compound & space group & system & experiment & theory & remark & result \\
\hline
(001)-oriented C49 TiSi$_{2}$ surface & Cmcm & 8.9 Å thick film & - & DFT (r2SCAN) & - & near-Fermi-level density of states (DOS, window half-width ≈ 0.2 eV) 0.309 states/eV per atom \\
ZrSSe & R3m & 2D form, 2L & - & DFT (LDA) & doubtful & electron affinity 6.10 eV \\
CuAu-ordered InGaSb2 & P-4m2 & - & - & DFT-PBEsol & - & D$_{calc}$ 5.666 g cm⁻³; mean distance to the closest neighbouring atom 2.702 Å; average distance from In to its 4 nearest neighbors 2.793 Å; average distance from Ga to its 4 nearest neighbors 2.672 Å \\
(11-20)-oriented ilmenite CdSnO$_{3}$ surface & - & 5.5 Å thick film & bulk CdSnO3 (ilmenite, R-3): band gap = 3.07 eV & AM05 & - & theoretical E$_{gap}$ 1.41 eV \\
Cd2HgSeTe2 & P3m1 & - & - & DFT-PBEsol & without LO-TO splitting & maximum zone-center phonon frequency (no LO-TO splitting) 177 cm^-1 \\
Sn4S5Se3 & Cm & neutral S-on-Se antisite (site 2 of 2), 24-atom cell & - & DFT-PBEsol & - & mean outward relaxation of the nearest neighbours around the defect -0.012 Å; largest displacement of a host atom 0.025 Å \\
(11-20)-oriented K$_{2}$PtSi$_{2}$ surface & P-3m1 & 11.5 Å thick film & - & DFT (r2SCAN) & - & ionization potential 3.47 eV \\
InGaPSb & P3m1 & - & - & DFT-PBEsol & - & cell length a 4.200 Å; c 7.065 Å \\
SnS$_{2}$ & Pbcn & - & - & MACE-MPA-0+D3(BJ) (machine-learned potential) & - & average volume per atom 22.0 A^3/atom \\
(11-20)-oriented Mg$_{3}$ZnO$_{4}$ surface & R-3m & 6.0 Å thick film & - & SevenNet-0 (machine-learned potential) & - & surface energy per unit area 1.92 J/m2 \\
GeSc2SeTe3 & Imm2 & (100) surface, 14.5 Å film & - & DFT-PBE & - & ionization potential 4.76 eV \\
cubic RbCdF3 & Pm-3m & K substituting for Rb, 1 in 8 & - & DFT (r2SCAN) & - & cell length a 4.425 Å; average distance from the impurity site to the 12 nearest atoms 3.107 Å; volumetric strain based on volume per atom -0.255 % \\